Simulation summary

[HSE06] w-AlN, N_{i}-N_{i} complex, charge +1, spin 1/2, about C1 symmetry, nucleus: Al with 4 N at 1.87 to 1.88 Å, 2.66 Å from the atom with the most spin (remark: the isotropic part lacks core polarization): principal ²⁷Al hyperfine value (smallest in size) = 13.5 MHz, principal ²⁷Al hyperfine value (middle in size) = 13.8 MHz, principal ²⁷Al hyperfine value (largest in size) = 19.1 MHz
[HSE06] alpha-Al2O3, Co_{i} defect, charge +2, spin 3/2, about Ci symmetry, nucleus: Al with 6 O at 1.81 to 2.08 Å, 2.84 Å from the atom with the most spin, mean of 2 alike (remark: the isotropic part lacks core polarization): principal ²⁷Al hyperfine value (smallest in size) = -0.03 MHz, principal ²⁷Al hyperfine value (middle in size) = -0.15 MHz, principal ²⁷Al hyperfine value (largest in size) = 2.41 MHz
[HSE06] wurtzite GaN, F_{i}-Al_{Ga} complex, charge 0, spin 1/2, about Cs symmetry, nucleus: Al with 1 F at 1.72 Å and 3 N at 1.87 to 1.88 Å, part of the defect, 3.11 Å from the atom with the most spin (remark: this charge is never the stable one; the isotropic part lacks core polarization): principal ²⁷Al hyperfine value (smallest in size) = -1.49 MHz, principal ²⁷Al hyperfine value (middle in size) = -3.30 MHz, principal ²⁷Al hyperfine value (largest in size) = -3.58 MHz